First-principles data

1. TiMoSSe3 [P3m1]: r²SCAN+rVV10 near-Fermi-level density of states (DOS, window half-width ≈ 0.2 eV) 0.145 states/eV per atom
2. RuCo3Si4 [R3]: MACE-MPA-0 (machine-learned potential) E_form -0.61 eV atom⁻¹
3. TiHfAs2Br2, 2D sheet: PBE unit cell dimension a 3.719 Å, b lattice parameter 6.440 Å, mean NN distance 2.610 Å, vertical distance between the top and bottom atoms 3.251 Å, shortest center-to-vertex distance in the Hf coordination polyhedron 2.602 Å, maximum distance from Hf to its first-shell neighbors 2.830 Å
4. Bi2Ba2O2Se3 [C2/m, #12]: PBE (remark: doubtful) hole effective mass m_h* harmonically averaged over directions 0.527 m_0